Q: What does r2SCAN give for Ni2Sn5 (P-3m1)?
A: The crystal density is 7.31 g/cm³, the decomposition energy ΔE$_d$ (compound minus competing phases) is 74 meV per atom, the cohesive energy (E$_{coh}$) is 3.70 eV atom⁻¹ and the total density of states (TDOS) at E$_F$ is 0.39 per eV per atom.